First-principles data

a free-standing (111) film of 6 cation layers cut from monoclinic (P21/c) HfO2, bare, doped with 1 Al for Hf and 1 interstitial H per 49 Å² cell, dopants in the second cation layer by r²SCAN+rVV10 (remark: not checked against measurements) => mean bond-vector displacement upon doping in cation plane 1 from the face nearest the dopants 0.11 Å, mean bond-vector displacement upon doping in cation plane 2 from the face nearest the dopants 0.55 Å, mean bond-vector displacement upon doping in cation plane 3 from the face nearest the dopants 0.14 Å, mean bond-vector displacement upon doping in cation plane 4 from the face nearest the dopants 0.06 Å, mean bond-vector displacement upon doping in cation plane 5 from the face nearest the dopants 0.03 Å, mean bond-vector displacement upon doping in cation plane 6 from the face nearest the dopants 0.02 Å
free-standing (101) slab of tetragonal (P42/nmc) HfO2 with 6 cation layers, bare slab, La-doped in the central layers, 2 Hf replaced and 1 O removed per 45 Å² cell, indexed to a 3.6 × 3.6 × 5.2 Å cell by r²SCAN+rVV10 (remark: not checked against measurements; includes the doped film's leaving its phase) => average bond-vector distortion on doping, cation layer 1 from the surface, two-face average 0.53 Å, average bond-vector distortion on doping, cation layer 2 from the surface, two-face average 0.53 Å, average bond-vector distortion on doping, cation layer 3 from the surface, two-face average 0.54 Å
isolated slab with 6 metal-atom layers built from bulk P21/c HfO2 in the (001) orientation, p(2×1), clean surfaces, 2 substitutional Sm at Hf sites with 1 O vacancy per 53 Å² cell, dopants in the middle of the film by r²SCAN+rVV10 (remark: not checked against measurements; the doped film is only metastable) => average bond-vector distortion on doping, cation layer 1 from the surface, two-face average 0.08 Å, average bond-vector distortion on doping, cation layer 2 from the surface, two-face average 0.14 Å, average bond-vector distortion on doping, cation layer 3 from the surface, two-face average 0.38 Å